Computed values

With hybrid DFT (HSE06), we obtain for MnFeF4 [Pnc2] a computed band gap of 3.49 eV. With hybrid DFT (HSE06), we obtain for BiK₂NpS₄ [P2/m, no. 10] a computed band gap of 1.72 eV. With r²SCAN+U, we obtain for CsNa2NpI8 [P2/m] a computed band gap of 0.11 eV. Calculations on Rh7In [Fm-3m] with DFT (r2SCAN) yield a computed band gap of 0.00 eV.